DFT results

optB88-vdW run on Hf3Pt2FeAl3 (space group P-62m) finished: calculated band-gap energy = 0.00 eV
PBEsol+DMFT run on VCo₂Ga (space group P4/mmm), P4/mmm-type order, 67% pairs of dissimilar atoms finished: largest long-lived d-shell local moment in the paramagnetic state = 0.526 μB, largest instantaneous d-shell moment m_inst = 1.896 μB, m*/m_band = 1.742
r²SCAN run on La₃Au₃Bi₂AsH₃ (space group R3) finished: elastic Debye temperature θD = 229.4 K
HSE run on CoNi₄Cu₃ (space group P2/m), (001) biaxial strain, ε = +2% finished: magnetic moment = 0.71 Bohr magnetons per atom
PBEsol+D3(BJ) run on GaAl₂P₃ (space group Cc), +1% uniaxial deformation along [100] finished: calculated Eg^dir = 1.806 eV
GGA-PBEsol run on Na₂TlNbO₄ (space group I-42m), (110) biaxial strain, ε = -1% finished: average volume per atom = 16.1 Å^3/atom
GGA-PBEsol run on CdSiCl₆ (space group R-3) finished: average volume per atom = 21.7 Å^3/atom
r²SCAN run on GeSi₇ (space group Cm), (010) biaxial strain, ε = -1.6% finished: calculated band-gap energy = 0.50 eV
HSE run on NiAs-type ZrTe finished: enthalpy of formation = -1.01 eV/atom
GGA-PBEsol run on VSnS4 (space group I-4) finished: near-Fermi-level density of states (DOS, window half-width ≈ 0.2 eV) = 0.417 states/eV per atom
DFT-LDA run on NpSb₂ (space group Cmce) finished: near-Fermi-level density of states (DOS, window half-width ≈ 0.4 eV) = 2.397 states/eV per atom, spin polarisation in the vicinity of the Fermi level = 85.09 %, max. atomic spin moment ms = 3.602 μB [measured: ordered moment 1.9 μB (LaSb2 type, for Np)]
r²SCAN+D3(BJ) run on ZrSeS₄ (space group P2/m) finished: electron band mass = 0.23 m_0